SiH3-SiH3 + F⁻ in water, Si-Si bond cleavage (cluster model of silicon), 6 further explicit waters, etchant at 1 mol/L, associative path by ωB97M-V/SMD//B3LYP-D4 (remark: this method missed its lab check; no saddle was found, so a constrained structure stands in for it) -> ΔE_el(TS2, Si–Si cleavage) vs. separated reactants 44.0 kJ mol⁻¹, electronic energy of TS3 (Si–O bond formation) relative to separated reactants 38.3 kJ mol⁻¹
H3O⁺-assisted cleavage of the Si–O bond by HF in water for the SiH(GeH3)2-OH cluster model of SiGe, 3 further explicit waters, etchant at 1 mol/L, its parts already together, associative path by ωB97M-V/SMD//B3LYP-D4 (remark: this method missed its lab check; no saddle was found, so a constrained structure stands in for it) -> ΔE_elec of the Si–O bond-breaking transition state TS2 vs. separated reactants -54.7 kJ mol⁻¹
Si–Ge bond cleavage in Si(SiH3)2(OH)-GeH3 (a cluster model of SiGe) by F⁻ in aqueous solution, 3 further explicit waters, etchant at 1 mol/L, associative path by ωB97M-V/SMD//B3LYP-D4 (remark: this method missed its lab check; no saddle was found, so a constrained structure stands in for it) -> ΔE_elec of the Si–Ge bond-breaking transition state TS2 vs. separated reactants -44.7 kJ mol⁻¹